First-principles data

antiferrodistortive strontium titanate, oxygen–titanium divacancy (V_{O}–V_{Ti}), charge -1, spin 1/2, on the O site with 4 Sr and 2 Ti at a mean 2.49 Å, about C1 symmetry, nucleus: Sr with 11 O at 2.49 to 2.92 Å, 2.49 Å from the atom with the most spin by DD-PBE0 on HSE06 geometries (remark: this charge is never the stable one; some of the distortion may be the host's own) -> nuclear quadrupole coupling constant of ⁸⁷Sr -25.8 MHz, spin-up minus spin-down electron count in the atom's Voronoi cell -0.004 electrons